DFT results

Calculations on SiH2CH3 adsorbed on Si-terminated CoSi2(111) with rev-vdW-DF2 yield a shortest bond from adsorbate Si to surface Co of 2.41 Å, a shortest bond from adsorbate Si to surface Si of 2.87 Å, a C-H bond length within the adsorbate of 1.10 Å, a C-Si bond length within the adsorbate of 1.90 Å and a Si-H bond length within the adsorbate of 1.51 Å.